{"formula": "IrTiO₄", "sg": "Cmmm, No. 65", "xc": "TPSS", "near-Fermi-level density of states (DOS, window half-width ≈ 0.2 eV) [states/eV per atom]": 0.366}
{"formula": "NbW2GeSi5", "sg": "Cm", "xc": "r²SCAN", "near-Fermi-level density of states (DOS, window half-width ≈ 0.2 eV) [states/eV per atom]": 0.249}
{"formula": "AuCu₂Cl₃", "sg": "P-3m1, No. 164", "xc": "GGA-PBE", "remark": "doubtful", "near-Fermi-level density of states (DOS, window half-width ≈ 0.2 eV) [states/eV per atom]": 0.204}
{"formula": "GaIn₂P₂Sb", "sg": "I4mm, No. 107", "case": "keeping the In₂GaAs₂Sb lattice", "xc": "GGA-PBE", "near-Fermi-level density of states (DOS, window half-width ≈ 0.2 eV) [states/eV per atom]": 0.604}
{"formula": "NiCoHfSi₂", "sg": "I-4m2, No. 119", "case": "-1.5% (100) biaxial strain", "xc": "GGA-PBEsol", "near-Fermi-level density of states (DOS, window half-width ≈ 0.2 eV) [states/eV per atom]": 0.694, "spin polarisation near the Fermi level [%]": 2.80, "largest atomic spin magnetic moment [Bohr magnetons]": 0.276, "strain-induced change in total energy [meV atom⁻¹]": 6.122, "direction-averaged in-plane stress σip (positive for tension) [GPa]": -5.064}
{"formula": "B1 CeSb", "case": "-2% (001) biaxial strain", "xc": "LDA", "remark": "doubtful", "near-Fermi-level density of states (DOS, window half-width ≈ 0.2 eV) [states/eV per atom]": 4.099, "spin polarisation near the Fermi level [%]": 95.99}
{"formula": "FeCdSr₂O₄", "sg": "I4/mmm, No. 139", "case": "-2.4% equibiaxial strain in (100), other strain components zero", "xc": "BLYP", "near-Fermi-level density of states (DOS, window half-width ≈ 0.2 eV) [states/eV per atom]": 0.516, "spin polarisation near the Fermi level [%]": -73.18, "largest atomic spin magnetic moment [Bohr magnetons]": 2.398}
{"formula": "Zn", "sg": "Fm-3m", "xc": "revPBE", "near-Fermi-level density of states (DOS, window half-width ≈ 0.2 eV) [states/eV per atom]": 0.342}
{"formula": "Ti3P2Te3", "sg": "P-62m", "xc": "GGA-PBE", "remark": "doubtful", "near-Fermi-level density of states (DOS, window half-width ≈ 0.2 eV) [states/eV per atom]": 0.521}
{"formula": "TiSi", "sg": "Cmmm, No. 65", "case": "-2% uniaxial deformation along [100]", "xc": "GGA-PBE", "near-Fermi-level density of states (DOS, window half-width ≈ 0.2 eV) [states/eV per atom]": 0.589, "strain-induced change in total energy [meV atom⁻¹]": 2.111, "σ (uniaxial, tension positive) [GPa]": -2.458}
{"formula": "CaS₃", "sg": "Pmm2, No. 25", "case": "at p = 1 GPa", "xc": "GGA-PBEsol", "remark": "doubtful", "near-Fermi-level density of states (DOS, window half-width ≈ 0.2 eV) [states/eV per atom]": 0.156}
{"formula": "Ru₅Nb₂Ta₂Ti", "sg": "P4/mmm, No. 123", "case": "at p = 7.5 GPa", "xc": "GGA-PBE", "near-Fermi-level density of states (DOS, window half-width ≈ 0.2 eV) [states/eV per atom]": 0.906}
{"formula": "WNbAsP₃", "sg": "Cm, No. 8", "xc": "revPBE", "near-Fermi-level density of states (DOS, window half-width ≈ 0.2 eV) [states/eV per atom]": 0.401}
{"formula": "YNbCoAu", "sg": "Amm2", "case": "at 12 GPa", "xc": "LDA (VWN)", "remark": "doubtful: the average over energy may be far from the value at the Fermi level itself, and can even change the other way", "near-Fermi-level density of states (DOS, window half-width ≈ 0.2 eV) [states/eV per atom]": 0.546}
{"formula": "Nb2Te3Se", "case": "sheet", "xc": "GGA-PBE", "near-Fermi-level density of states (DOS, window half-width ≈ 0.2 eV) [states/eV per atom]": 0.767}
{"formula": "IrRuSi₄", "sg": "R-3m, No. 166", "xc": "revPBE", "remark": "doubtful: it relaxed to a cell whose proportions differ from the given one's by over 8%", "near-Fermi-level density of states (DOS, window half-width ≈ 0.2 eV) [states/eV per atom]": 0.420}
{"formula": "V₂Te₃", "sg": "R-3, No. 148", "case": "+2% equibiaxial strain in (0001), other strain components zero", "xc": "LDA", "near-Fermi-level density of states (DOS, window half-width ≈ 0.2 eV) [states/eV per atom]": 1.136, "spin polarisation near the Fermi level [%]": 85.47, "largest atomic spin magnetic moment [Bohr magnetons]": 1.945}
{"formula": "RhMnB₂P₂", "sg": "Pm, No. 6", "xc": "optB88-vdW", "near-Fermi-level density of states (DOS, window half-width ≈ 0.2 eV) [states/eV per atom]": 0.384, "spin polarisation near the Fermi level [%]": 15.49, "largest atomic spin magnetic moment [Bohr magnetons]": 1.621}
{"formula": "LaYAu2Bi4", "sg": "P4mm", "case": "-1% uniaxial strain along [100]", "xc": "revPBE", "near-Fermi-level density of states (DOS, window half-width ≈ 0.2 eV) [states/eV per atom]": 0.384}
{"formula": "Ni₃PtSi₄", "sg": "R3, No. 146", "xc": "LAK", "near-Fermi-level density of states (DOS, window half-width ≈ 0.2 eV) [states/eV per atom]": 0.365}
{"formula": "BiSnSbS₄", "sg": "R3m, No. 160", "case": "keeping the SnBiSbSe₄ lattice", "xc": "r2SCAN+rVV10", "remark": "doubtful", "near-Fermi-level density of states (DOS, window half-width ≈ 0.2 eV) [states/eV per atom]": 0.100}
{"formula": "Zr4MoN5", "sg": "R-3m", "xc": "PW91", "near-Fermi-level density of states (DOS, window half-width ≈ 0.2 eV) [states/eV per atom]": 0.441}
{"formula": "FeCo3PtNi3", "sg": "Pmm2", "case": "+1.2% uniaxial strain along [010]", "xc": "GGA-PBEsol", "near-Fermi-level density of states (DOS, window half-width ≈ 0.2 eV) [states/eV per atom]": 1.034, "spin polarisation near the Fermi level [%]": -67.47, "largest atomic spin magnetic moment [Bohr magnetons]": 2.516, "strain-induced change in total energy [meV atom⁻¹]": 1.692, "σ (uniaxial, tension positive) [GPa]": 4.085}
{"formula": "MoW", "sg": "Cmmm, No. 65", "case": "+2% (010) biaxial strain", "xc": "GGA-PBE", "near-Fermi-level density of states (DOS, window half-width ≈ 0.2 eV) [states/eV per atom]": 0.558, "average vF [10⁵ m/s]": 7.508, "direction-averaged in-plane stress σip (positive for tension) [GPa]": 8.462}
{"formula": "Zr2TiC3", "sg": "P-3m1", "xc": "GGA-PBE", "near-Fermi-level density of states (DOS, window half-width ≈ 0.2 eV) [states/eV per atom]": 0.154, "Drude plasma energy ħω_p averaged over directions [eV]": 3.284, "in-plane Drude plasma frequency [eV]": 3.225, "ħω_p,c [eV]": 3.400, "ρ0λ averaged over transport directions [10⁻¹⁶ Ω m²]": 28.48, "ρλ figure of merit for basal-plane transport [10⁻¹⁶ Ω m²]": 30.14}
{"formula": "CuS", "sg": "P4₂/mmc, No. 131", "case": "[100] axis strained by +1.6%, remaining dimensions unchanged", "xc": "GGA-PBEsol", "near-Fermi-level density of states (DOS, window half-width ≈ 0.2 eV) [states/eV per atom]": 0.383, "average vF [10⁵ m/s]": 6.342, "strain-induced change in total energy [meV atom⁻¹]": 0.856}
{"formula": "InS", "sg": "Fm-3m, No. 225", "xc": "GGA-PBE", "near-Fermi-level density of states (DOS, window half-width ≈ 0.2 eV) [states/eV per atom]": 0.511, "average vF [10⁵ m/s]": 7.443}
{"formula": "PdFe₄", "sg": "R-3m, No. 166", "xc": "GGA-PBE", "near-Fermi-level density of states (DOS, window half-width ≈ 0.2 eV) [states/eV per atom]": 0.920, "spin polarisation near the Fermi level [%]": -66.17, "largest atomic spin magnetic moment [Bohr magnetons]": 2.737}
{"formula": "GaLu₂Mg", "sg": "Fm-3m, No. 225", "case": "keeping the MgLu₂Al lattice", "xc": "r2SCAN+rVV10", "near-Fermi-level density of states (DOS, window half-width ≈ 0.2 eV) [states/eV per atom]": 0.557, "average vF [10⁵ m/s]": 4.548, "modulus of rigidity (Hill average) [GPa]": 33.35, "VRH Young's modulus [GPa]": 83.62, "single-crystal elastic constant C11 [GPa]": 72.94, "single-crystal elastic constant C12 [GPa]": 48.44}
{"formula": "Sn₂CGe", "sg": "P3m1, No. 156", "xc": "PBE+D3(BJ)", "near-Fermi-level density of states (DOS, window half-width ≈ 0.2 eV) [states/eV per atom]": 0.157}
{"formula": "LaFe2Si2", "sg": "I4/mmm", "case": "on the lattice of LaRu2Si2", "xc": "WC", "near-Fermi-level density of states (DOS, window half-width ≈ 0.2 eV) [states/eV per atom]": 0.657}
{"formula": "InMn₃Ti₃Sb", "sg": "Amm2, No. 38", "case": "+1.6% (001) biaxial strain", "xc": "AM05", "remark": "doubtful", "near-Fermi-level density of states (DOS, window half-width ≈ 0.2 eV) [states/eV per atom]": 0.874, "spin polarisation near the Fermi level [%]": -12.22, "largest atomic spin magnetic moment [Bohr magnetons]": 2.449}